At the r²SCAN level, ScWC$_{2}$ [P6$_{3}$/mmc, No. 194] shows an atomic volume of 11.1 Å3/atom. According to HSE06, Ag$_{2}$SiTe$_{3}$ [Cc, No. 9] has a heat of formation of -0.17 eV atom⁻¹. At the r²SCAN level, Re$_{3}$TcC$_{2}$ [Pmc2$_{1}$, No. 26] shows an incompressibility of 410 GPa. According to r²SCAN, Ba4Sr4Y4Al3SiO17N2F [Cm] has an atomic volume of 14.1 Å3/atom.